DFT results

| compound | symmetry | functional | formation energy [eV/atom] |
|---|---|---|---|
| La2Pd3PtSn4 | P-4m2 | r2SCAN | -0.88 |